Simulation summary

Within GGA-PBEsol, CdZn₅S₄Te₂ (Cm) is found to have a GH of 26.10 GPa, a Hill Young's modulus EH of 68.78 GPa, a Hill-averaged Poisson ratio of 0.318, a polycrystalline longitudinal sound velocity of 4.425 km/s and an aggregate shear-wave velocity VS of 2.287 km/s. Within r²SCAN, PbSi₅ (C2/m) is found to have a theoretical lowest direct band-gap energy E_dir of 0.176 eV.